At the PET-OMat-S (machine-learned potential) level, a (100)-oriented surface of tetragonal CrNa₂KO₄ (space group I4̄2m) (14.4 Å thick layer) shows a surface energy of 0.44 J/m².
In experiments on SiO2 (amorphous), the mean surface energy is 0.259 J/m² (296 K, surface in air, HF solution calorimetry). According to r²SCAN, a (100)-oriented surface of stishovite (SiO₂) (10.5 Å thick layer) has a surface energy of 1.38 J/m².
At the GGA-PBEsol level, the (010) surface of Sr2PtI (space group P21/m) (8.9 Å film) shows a work function of 2.51 eV.
At the LDA level, monoclinic Pb₃SnSe₄ (space group C2/m) (remark: doubtful: it includes the strain energy of another functional's geometry) shows a formation energy of -0.30 eV per atom.
According to r2SCAN+D4, a (100)-oriented surface of orthorhombic BiF₃ (6.5 Å thick layer) has a surface energy of 0.55 J/m².
At the LDA level, a neutral H interstitial in Y2PbTe4 (space group P-1) (35-atom cell, from the pure elements) (remark: doubtful: it includes the strain energy of another functional's geometry) shows a formation energy of 0.85 eV.
According to LDA, a (112̄0)-oriented surface of rhombohedral Al₃Cu₂Ag₃ (space group R3m) (5.7 Å thick layer) has a density of states within about 0.2 eV of the Fermi level of 0.368 states/eV per atom.
According to r2SCAN+rVV10, Co incorporated on the Ni sublattice (Co_Ni) in tetragonal NiCaN (space group P4₂/mmc) (site fraction 1/8) (remark: doubtful) has a net spin moment of the cell of 0.997 μB.
According to HSEsol, a (100)-oriented surface of tetragonal CuPd₂Sc (space group I4/mmm) (8.0 Å thick layer) (remark: doubtful: it includes the strain energy of another functional's geometry) has a surface energy of 1.80 J/m².
According to EAM (force field), a (101)-oriented surface of tetragonal FeTa₅ (space group P4/mmm) (6.0 Å thick layer) has a surface energy of 2.57 J/m².
At the r²SCAN level, the (100) surface of Nb2Te3 (space group C2/m) (6.2 Å film) shows a density of states within about 0.2 eV of the Fermi level of 0.444 states/eV per atom.
At the GGA-PBEsol level, a neutral In-on-Ti antisite defect (In_Ti) in cubic InPtTi₆ (space group Pm3̄) (relative to the pure elements, supercell of 32 atoms) shows a formation energy of 0.59 eV.